Computed values

Compound; Space group; Theory; Vzz at the K nucleus [×10²¹ V/m²]; Asymmetry parameter of the electric field gradient at K; Absolute value of the nuclear quadrupole coupling constant of potassium [MHz]; Highest K NQR frequency [MHz]; Vzz at the Be nucleus [×10²¹ V/m²]; Asymmetry parameter of the electric field gradient at Be
KBe2InF8; C2/m, No. 12; DFT (r2SCAN); -2.34; 0.01; 3.42; 1.71; -0.45; 0.15